Simulation summary

Formula	Case	Method	Zn-S distance (center to ligand) [Å]	S-Zn-S angle [degrees]
gaseous Zn(SMe)2	name: bis(methanethiolato)zinc	ωB97X-D3(BJ)	2.153	180